Computed values

adsorbed SiH3N(CH3)2 on NiSi(111) (mixed Ni/Si termination, CO precoverage 8.6 nm⁻²), 1.16 nm² cell
functional: r2SCAN+rVV10//rev-vdW-DF2
remark: the same calculation in rev-vdW-DF2 missed its lab check on clean surfaces; the surface itself rearranges
adsorption energy (negative if bound): -0.48 eV

H2 adsorbed on Si-terminated tetragonal WSi2(112) precovered with 12.1 Si per nm², 1.24 nm² cell
functional: optB88-vdW//rev-vdW-DF2
remark: the same calculation in rev-vdW-DF2 missed its lab check on clean surfaces
adsorption energy (negative if bound): -0.08 eV
change in adsorption energy from the clean surface (positive if weaker): -0.01 eV

RuO4 on Si(100)-(2×1) where every dimer carries one NH2 on one atom and one H on the other, the NH2 always on the same side of the row, coverage 0.85 per nm², intact
functional: r2SCAN+rVV10
remark: not checked against measurements; the gap nearly closes, so it's sensitive to the cell and method; at best metastable, as a reacted form is lower in r2SCAN+rVV10; a bond of the surface opens
adsorption energy (negative if bound): -2.92 eV

SiH(CH3)3 adsorbed on Mo(110) precovered with 10.7 F per nm², 1.12 nm² cell
functional: optB88-vdW//rev-vdW-DF2
remark: the same calculation in rev-vdW-DF2 missed its lab check on clean surfaces; the layer rearranges into a higher form than its reference, and a lower one may exist; the layer has a lower arrangement that the search missed
adsorption energy (negative if bound): -1.25 eV

N2O on Ir(111) + 2.5 Me-amd/nm² precoverage, 1.61 nm² cell, Me-amd: N,N'-dimethylacetamidinate
functional: r2SCAN+rVV10//rev-vdW-DF2
remark: the same calculation in rev-vdW-DF2 missed its lab check on clean surfaces
adsorption energy (negative if bound): -1.25 eV

SiMe2(NMe2)2 adsorbed on fluorinated rutile TiO2(110), with 5.2 terminal F and 5.2 bridging F per nm², coverage 0.87 per nm², intact
functional: RPBE-D3//r2SCAN+rVV10
remark: not checked against measurements; the gap nearly closes, so it's sensitive to the cell and method; depends on the slab's thickness; the surface is metastable, as it has a lower form
adsorption energy (negative if bound): -1.26 eV

aniline adsorbed on hydroxylated α-Al2O3(0001), with 5.1 terminal OH and 5.1 bridging OH per nm², coverage 0.73 per nm², intact
functional: ωB97M-V//r2SCAN+rVV10
remark: not checked against measurements; at best metastable, as a reacted form is lower in r2SCAN+rVV10; a bond of the surface opens
adsorption energy (negative if bound): -1.27 eV

(CH3)3CNH2 adsorbed on ethylbenzene-precovered Ru(0001) (1.3 PhEt/nm²), 1.59 nm² cell, PhEt: ethylbenzene
functional: r2SCAN+rVV10//rev-vdW-DF2
remark: the same calculation in rev-vdW-DF2 missed its lab check on clean surfaces
adsorption energy (negative if bound): -1.37 eV

atomic I adsorbed on Si-terminated Mo3Si(110) precovered with 3.0 CO per nm², 1.35 nm² cell
functional: rev-vdW-DF2
remark: this method missed its lab check on clean surfaces
adsorption energy (negative if bound): -2.63 eV
change in adsorption energy from the clean surface (positive if weaker): -0.07 eV

hexafluorobutadiene adsorbed on bare Cu(100), coverage 0.99 per nm², intact
functional: vdW-DF2
remark: the same calculation in r2SCAN+rVV10 missed its lab check
adsorption energy (negative if bound): -0.33 eV

Ni(CH2CHCH2)2 adsorbed on Al/Ni-terminated NiAl(110) precovered with 2.1 CH3CH(CH2)CH3 per nm², 0.94 nm² cell
functional: optB88-vdW//rev-vdW-DF2
remark: the same calculation in rev-vdW-DF2 missed its lab check on clean surfaces
adsorption energy (negative if bound): -0.86 eV
change in adsorption energy from the clean surface (positive if weaker): 0.14 eV

4-hydroxypent-3-en-2-one adsorbed on the bare Au(111) surface, coverage 0.86 per nm², intact
functional: rev-vdW-DF2
remark: the same calculation in r2SCAN+rVV10 missed its lab check; the real surface's reconstruction is left out
adsorption energy (negative if bound): -0.63 eV

CoCp(CO)2 adsorbed on Si-terminated CoSi2(111) precovered with 6.1 Co per nm², 1.49 nm² cell
functional: optB88-vdW//rev-vdW-DF2
remark: the same calculation in rev-vdW-DF2 missed its lab check on clean surfaces; an adsorbed state may be short-lived; it may split as it lands
adsorption energy (negative if bound): -3.04 eV
change in adsorption energy from the clean surface (positive if weaker): -1.72 eV

Zr(NMe2)4 adsorbed on a free monolayer of WS2, coverage 0.72 per nm², intact
functional: ωB97M-V//r2SCAN+rVV10
remark: not checked against measurements
adsorption energy (negative if bound): -0.94 eV

cyclo[CH2CH2CH2CHCH] adsorbed on Mo/N-terminated β-Mo2N(001)
functional: r2SCAN+rVV10//rev-vdW-DF2
remark: the same calculation in rev-vdW-DF2 missed its lab check
adsorption energy (negative if bound): -1.90 eV
formation energy (against CH4(g) and H2(g)): 3.52 eV

clean monoclinic HfO2(-111) substrate after CF3 adsorption, coverage 0.76 per nm², intact
functional: rev-vdW-DF2//r2SCAN+rVV10
remark: not checked against measurements
adsorption energy (negative if bound): -1.16 eV

I2 adsorbed on silicon-terminated RhSi(011) with the MnP structure (lattice axes b < a < c) and a precoverage of 8.8 Cl per nm², 1.58 nm² cell
functional: optB88-vdW//rev-vdW-DF2
remark: the same calculation in rev-vdW-DF2 missed its lab check on clean surfaces
adsorption energy (negative if bound): -0.71 eV

Co(acac)3 adsorbed on Co/Si-terminated CoSi(100) precovered with 1.3 acac per nm², 1.56 nm² cell, acac: acetylacetonate
functional: rev-vdW-DF2
remark: this method missed its lab check on clean surfaces
adsorption energy (negative if bound): -0.92 eV

CoCp2 adsorbed on GaN(0001), with OH on three in four of the top Ga atoms and H2O on the rest, coverage 0.95 per nm², intact
functional: r2SCAN+rVV10
remark: not checked against measurements; the gap nearly closes, so it's sensitive to the cell and method; the slab has an unscreened polarization field; the surface is metastable, as it has a lower form
adsorption energy (negative if bound): -0.61 eV

Al(N(CH3)2)2Cl adsorbed on Al/Ru-terminated RuAl(110)
functional: optB88-vdW//rev-vdW-DF2
remark: the same calculation in rev-vdW-DF2 missed its lab check
adsorption energy (negative if bound): -2.98 eV
formation energy (against Al(s), CH4(g), NH3(g), HCl(g) and H2(g)): -1.12 eV

SiCl4 on Si-terminated TaSi2(10-12) with 6.5 preadsorbed CH3O per nm², 1.53 nm² cell
functional: RPBE//rev-vdW-DF2
remark: the same calculation in rev-vdW-DF2 missed its lab check on clean surfaces
adsorption energy (negative if bound): 0.18 eV
change in adsorption energy from the clean surface (positive if weaker): -0.05 eV

acetylacetone (enol) adsorbed on a free monolayer of MoSe2, coverage 0.66 per nm², intact
functional: ωB97M-V//r2SCAN+rVV10
remark: not checked against measurements
adsorption energy (negative if bound): -0.64 eV

pyridine adsorbed on amorphous Si3N4 with 4.3 F and 4.3 NH per nm², coverage 0.86 per nm², intact
functional: ωB97M-V//r2SCAN+rVV10
remark: not checked against measurements; one small patch, and a learned potential made the glass; the surface is metastable, as it has a lower form
adsorption energy (negative if bound): -1.00 eV

EtOH adsorbed on bare monoclinic ZrO2(001), coverage 0.93 per nm², intact
functional: ωB97M-V//r2SCAN+rVV10
remark: the surface is metastable, as it has a lower form; at best metastable, as a reacted form is lower in r2SCAN+rVV10
adsorption energy (negative if bound): -1.80 eV